crystal	space group	functional	remark	calculated band gap [eV]
SnPb3S4	Cmmm	r²SCAN	doubtful: the gap is so narrow that the bands may be crossed or inverted	0.1